DFT results

crystal  space group  functional  result
Ba₂CeBe₂As₄  #12  r²SCAN+rVV10  energy offset between the first and second valence bands 0.28 eV
La₂PdAu₃Si₄  #115  DFT-r2SCAN  ρλ along the worst axis 31.3 ×10⁻¹⁶ Ω m²
CsPaH₂Cl₈  #2  r²SCAN+rVV10  stiffness matrix element C24 0.7 GPa; stiffness matrix element C25 -2.1 GPa; stiffness matrix element C26 0.1 GPa; stiffness matrix element C34 -0.7 GPa; stiffness matrix element C35 3.1 GPa; stiffness matrix element C36 1.6 GPa
C₁₂H₁₈BBrN₃P  #2  r²SCAN+rVV10  stiffness matrix element C24 2.4 GPa; stiffness matrix element C25 0.6 GPa; stiffness matrix element C26 -1.8 GPa; stiffness matrix element C34 -0.3 GPa; stiffness matrix element C35 0.6 GPa; stiffness matrix element C36 -1.0 GPa
C₈H₅NO₆  #15  r²SCAN+rVV10  linear pressure coefficient of Eg -33.7 meV/GPa; computed band-gap deformation potential dE_g/d ln V 0.50 eV; computed direct band gap deformation potential ∂Eg,dir/∂ln V 1.36 eV; modulus of hydrostatic compression 14.9 GPa
KTcP  #129  r²SCAN+rVV10  mean imaginary part of the interband dielectric function from 800 to 2500 nm 15
Cu₃GaF₈  #4  r²SCAN+U  depth of the other spin channel's band edge below the valence band maximum 0.97 eV; onset of opposite-spin states above the bottom of the conduction band 1.72 eV
BaMnSi2S6  C2/c  DFT-r2SCAN  density-of-states mass of conduction electrons 3.1 m_0; NC (300 K) 1.4e+20 cm^-3; splitting between the lowest CB and the next like-spin CB 0.00 eV; valence-band hole effective mass 3.9 m_0; valence-band density-of-states effective mass 3.5 m_0; valence band effective density of states Nv at room temperature 1.6e+20 cm^-3
AgIn  #11  DFT-r2SCAN  average Bader volume of Ag 20.4 Å³; average Bader volume of In 21.5 Å³
GeSb₂Se₄  #160  r²SCAN+rVV10  electric field gradient Vzz at Ge -2.68 ×10²¹ V/m²; EFG asymmetry parameter η at the Ge site 0.00; absolute value of eQV_zz/h at the germanium nucleus 12.7 MHz; highest NQR transition frequency for Ge 2.11 MHz
C₁₀H₁₁Cl₅N₂Re  #11  r²SCAN+rVV10  density-of-states mass of conduction electrons 11 m_0; NC (300 K) 9.2e+20 cm^-3; splitting between the lowest CB and the next like-spin CB 0.01 eV; valence-band hole effective mass 18 m_0; valence-band density-of-states effective mass 13 m_0; valence band effective density of states Nv at room temperature 1.2e+21 cm^-3
CsCo₂InCl₈  #148  r²SCAN+U+rVV10  mean net atomic charge of Cs from Bader analysis 0.89 e; mean net atomic charge of Co from Bader analysis 1.23 e; mean net atomic charge of In from Bader analysis 1.76 e; mean net atomic charge of Cl from Bader analysis -0.64 e
Hf3Mn2Zn  P4/mmm  DFT-r2SCAN  ε1 at 633 nm 0.43; imaginary dielectric function ε2(633 nm) 15
Mn₅Ti(PO₄)₆  #1  r²SCAN+U  mean net atomic charge of Mn from Bader analysis 1.88 e; mean net atomic charge of Ti from Bader analysis 2.49 e; mean net atomic charge of P from Bader analysis 3.90 e; mean net atomic charge of O from Bader analysis -1.47 e
Ta₈W₂Mo  #12  DFT-r2SCAN  Ta 5d orbital occupancy per atom 4.0; mean energy of the filled tantalum 5d states measured from the Fermi level -1.93 eV; W 5d orbital occupancy per atom 5.0; mean energy of the filled tungsten 5d states measured from the Fermi level -1.99 eV; Mo 4d orbital occupancy per atom 5.4; mean energy of the filled molybdenum 4d states measured from the Fermi level -1.90 eV
Yb₃AuIn₃Ge₂  #189  DFT-r2SCAN  mean net atomic charge of Yb from Bader analysis 1.36 e; mean net atomic charge of Au from Bader analysis -1.41 e; mean net atomic charge of In from Bader analysis 0.04 e; mean net atomic charge of Ge from Bader analysis -1.39 e